## tetragonal WRh4Al3 [I4/mmm, no. 139]
r2SCAN-L results
remark: doubtful: it includes the strain energy of another functional's geometry
E_form: -0.64 eV per atom

## Sc2CrAg [P4/mmm]
DFT-PBEsol results
E_form: 0.02 eV per atom

## trigonal CuGa2AlO5 [P3m1, no. 156]
RPA@r2SCAN results
E_form: -1.93 eV per atom

## monoclinic C6H14Cl4CoAs2 [P21/c, no. 14]
rVV10 results
E_form: -0.25 eV per atom

## Zr2PbC MAX phase
BEEF-vdW results
E_form: -0.68 eV per atom

## monoclinic Be2Si2NAs3 [C2, no. 5]
DFT-HSE06 results
E_form: -0.38 eV per atom

## monoclinic AgAlSeSO8 [C2/m, no. 12], C2/m order with 0% unlike pairs
DFT-r2SCAN results
remark: doubtful: it relaxed to a cell whose proportions differ from the given one's by over 8%
E_form: -1.47 eV per atom

## trigonal Ti3Pt2NiGe3 [P3m1, no. 156]
DFT-HSE06 results
E_form: -0.93 eV per atom

## tetragonal PbS [I4/mmm, no. 139]
AM05 results
E_form: -0.52 eV per atom
experiment: PbS (Fm-3m): formation enthalpy = -100 kJ/mol (298 K)

## CBr2Te4 [Pna21]
rMS-RPBEl results
remark: doubtful: it includes the strain energy of another functional's geometry
E_form: 0.22 eV per atom

## monoclinic GaBiSe2 [C2/c, no. 15]
DFT-PBEsol results
E_form: -0.33 eV per atom

## W2MoGe2Si4 [Fmm2]
SCAN results
E_form: -0.21 eV per atom

## monoclinic Y6ScGaN8 [P2/m, no. 10]
SCAN results
remark: doubtful: it includes the strain energy of another functional's geometry
E_form: -1.75 eV per atom

## trigonal CoNi3Cu2 [P3m1, no. 156]
DFT-r2SCAN results
remark: doubtful: it includes the strain energy of another functional's geometry
E_form: 0.02 eV per atom

## monoclinic Co3Ni2Cu2 [C2/m, no. 12]
MACE-MPA-0 (machine-learned potential) results
E_form: 0.05 eV per atom

## thoreaulite (Ta2SnO6)
DFT-r2SCAN results
E_form: -2.77 eV per atom